DFT results

According to r2SCAN+rVV10, AlH3(NMe3) adsorbed on bare Ru(0001) (coverage 0.99 per nm², intact) has a shortest bond from adsorbate Al to surface Ru of 2.42 Å, a shortest bond from adsorbate H to surface Ru of 1.69 Å, a largest change in aluminum-hydrogen bond length on adsorption of 0.263 Å and a largest change in aluminum-nitrogen bond length on adsorption of -0.061 Å. At the scalar-relativistic PBE0 level, a free pair of neutral bromine and tungsten atoms (most stable electronic state found within the spin-unrestricted approach) (remark: unlike r2SCAN's) shows a twice the total spin projection (2S_z) at 1.5 Å of 3 and a twice the total spin projection (2S_z) at 1.8 Å of 3. At the ωB97X-D3(BJ) level, the gas-phase AlF3 + CH3 → AlF2 + CH3F abstraction transition state (via the spin-doublet route) shows a breaking Al–F bond length of 1.80 Å, an Al–F Mayer BO (bond being broken) of 0.60, an incipient C–F bond distance of 1.71 Å and a Mayer's bond order for the nascent carbon-fluorine bond of 0.40. At the PBEsol level, hexagonal rhodium boride Rh7B3 in #186 (geometry optimized at the r²SCAN level) shows a mean Fermi velocity vF of 1.69 ×10⁵ m/s. According to optB88-vdW//rev-vdW-DF2, the elementary step AlF2* → AlF* + F* on the Al-terminated (110) surface of γ-TiAl (remark: this method puts whole depositions too far uphill) has a ΔE of reaction with adsorbates at infinite separation of 0.43 eV. At the r2SCAN-D4//ωB97X-D3(BJ) level, gaseous TeS2 (name: tellurium disulfide) (remark: this method's mean absolute error is over its lab check's limit) shows an adiabatic electron affinity (AEA) of 2.63 eV. At the PBE0-D3(BJ)//ωB97X-D3(BJ) level, electron-impact dissociative attachment of SOCl2 gas forming SCl2 and O⁻ (remark: not checked against measurements) shows a 0 K thermochemical threshold energy of 3.02 eV. According to HSE06-D3(BJ)//r2SCAN+rVV10, the reaction CF3COOH → O2CCF3* + H* (opening one of the surface's Si-O bonds) on amorphous SiO2 with 4.1 OH per 100 Å² of surface (simulation cell cross-section 1.45 nm²) (remark: not checked against measurements; one patch of a glass that a learned potential made; the slab has a lower form) has a reaction energy with the products still adsorbed and the surface annealed, referenced to the separated reactants of -0.51 eV.